Calculated properties

Calculations on neutral V(C) in Ta2NbCN2 in No. 1 (36-atom supercell, elemental reference states) with SevenNet-l3i5 (machine-learned potential) yield a formation energy of 1.29 eV.

Calculations on a (111) slab of Ag3Zn in No. 221 (slab thickness = 9.2 Å) with vdW-DF yield a density of states within about 0.2 eV of the Fermi level of 0.422 states/eV per atom.

With LDA, we obtain for Li4C2P3N in No. 38 (remark: doubtful: it includes the strain energy of another functional's geometry) an energy of mixing from Li2CN2 and Li2CP2 in the I4/mmm structure of 26.11 meV/atom.

Calculations on W2NbVO8 in No. 35 with MACE-MPA-0 (machine-learned potential) (remark: doubtful: it relaxed to a cell whose proportions differ from the given one's by over 8%) yield an elastic Debye temperature of 432.4 K.

With PBEsol, we obtain for Y7InO12 in No. 6 an electron effective mass of 0.85 m_e.

Calculations on a (11-20) slab of Mn2NiAuSb2 in No. 160 (slab thickness = 8.6 Å) with PBEsol yield a mean distance to the nearest neighbour of 2.503 Å, a distance between the film's outermost nuclei of 7.076 Å and a shortest distance between two atoms of 2.378 Å.

Calculations on an isolated sheet of BiInSe3 in No. 160 (2 monolayers) with r2SCAN+D4 (remark: doubtful) yield an electron affinity of 4.46 eV.

Calculations on the (010) surface of TaW in Cmmm (9.1 Å film) with PET-MAD-S 1.6 (machine-learned potential) yield a surface energy of 2.92 J/m2.